compound	space group	system	functional	result
HfAuAl	P63/mmc	(11-20) surface, 6.7 Å film	LDA	work function 4.56 eV
tetragonal CuGaMg4	I422, #97	-	PBEsol	density of states within about 0.4 eV of the Fermi level 0.374 states/eV per atom
monoclinic CGe4Si9	Cm, #8	-	BEEF-vdW	density of states within about 0.4 eV of the Fermi level 0.055 states/eV per atom
rhombohedral CoFe3Nb2	R-3m, #166	Ga substituting for Co, 1-in-4 replacement	HSE06	density of states within about 0.4 eV of the Fermi level 0.607 states/eV per atom; spin polarisation near the Fermi level 38.63 %; net spin moment of the cell 38.06 μB; largest spin moment on one atom 3.147 μB
monoclinic MnS6Te2	C2/m, #12	atomically thin sheet, layer count 2	r²SCAN+rVV10	electron affinity 5.63 eV
monoclinic Ge2S3Sb4Te5	Cm, #8	-	r²SCAN+rVV10	lattice constant a 7.119 Å; lattice constant b 4.110 Å; lattice constant c 26.90 Å
tetragonal CrRh	P4/mmm, #123	(110) facet, 5.5 Å thick	LDA	magnetic moment 1.37 μB/atom
GeRhRuTa	-	film with its surfaces parallel to the (100) planes, ~8 Å thick	rev-vdW-DF2	work function 4.78 eV
Ta2SnO6	C2/c	Nb substituting for Sn, 1 in 4	r2SCAN	net spin moment of the cell 3 μB; largest spin moment on one atom 1.240 μB
monoclinic AsGa3P2	C2/m, #12	neutral vacant P site (next to 1 As and 3 Ga), 36-atom supercell, referenced to the pure elements	SevenNet-0 (machine-learned potential)	formation energy 1.43 eV
tetragonal AgCu5P	P4/mmm, #123	neutral vacant Cu site (11-fold site), 28 atoms/cell	r2SCAN	density of states within about 0.4 eV of the Fermi level 0.329 states/eV per atom
tetragonal C2TaZr	P4/nmm, #129	(001) facet, 9.1 Å thick	HISS	density of states within about 0.2 eV of the Fermi level 0.213 states/eV per atom
orthorhombic Ag2GeSSe2	Cmc2_1, #36	(010) facet, 7.1 Å thick	r²SCAN+rVV10	ionization potential 5.64 eV
triclinic AlAsGaSb	P1, #1	-	GW (G0W0 from r²SCAN)	calculated widest gap near the Fermi level 1.081 eV; calculated gap between filled and empty levels 1.081 eV
hexagonal Al3RhSc3Si2	P-62m, #189	(10-10) facet, 22.8 Å thick	vdW-DF-cx	density of states within about 0.2 eV of the Fermi level 0.378 states/eV per atom
Ti3Mo3Al2	R32	Pb substituting for Mo, 1 in 12	HSE06	substitution energy 0.85 eV